Calculated properties

At the PBEsol level, Hg substituting for In (site 1 of 7) in In7As6Sb (space group R3m) (14.3% Hg) (remark: doubtful) shows a net spin moment of the cell of 0.238 μB and a largest spin moment on one atom of 0.096 μB.

According to r2SCAN, Co-site Sb in CoSe (space group P-3m1) (site fraction 1/18) (remark: doubtful: it includes the strain energy of another functional's geometry) has a substitution energy of -0.76 eV.